Simulation summary

With r2SCAN+rVV10, we obtain for Cu3TaTe2Se2 in No. 35 (at 600 K) a third- to second-order force ratio F_3/F_2 in percent at classical thermal displacements of 27, a percent of heat-carrying phonon scattering due to four-phonon processes of 13 and a Wigner coherence term as a percentage of total κ_L of 4.